[LDA] B2 PdCu, biaxially strained by -1.5% in the (111) plane: lowest Γ-point phonon frequency excluding acoustic modes (imaginary reported as negative) = 222.3 cm-1